PET-OMAD-S+D3(BJ) (machine-learned potential) gives ordered AlSe₀.₇₅S₀.₂₅ (P3m1) a ΔEf of -0.66 eV atom⁻¹.
PBE gives Cu₂O₈SSe (Amm2) (-2% (001) biaxial strain) a largest local magnetic moment (spin contribution) of 0.790 μB.